We ran r²SCAN on CuScAs2O7 (C2, no. 5) (remark: signs depend on the cell's orientation) and found that its r41 (electronic contribution) is -1.20 pm/V, its r43 (electronic contribution) is -6.02 pm/V, its r22 (electronic contribution) is -0.05 pm/V, its r52 (electronic contribution) is -0.68 pm/V, its r61 (electronic contribution) is 0.73 pm/V and its r63 (electronic contribution) is -0.63 pm/V.